DFT results

r2SCAN+rVV10 gives EtSH adsorbed on bare hexagonal La2O3(0001) (coverage 0.83 per nm², intact) (remark: at best metastable, as a reacted form is lower in r2SCAN+rVV10) a shortest bond from adsorbate S to surface La of 3.20 Å.